Calculated properties

r2SCAN run on Co2CuAl3 [P4/mmm] finished: net moment = 0.00 μB/atom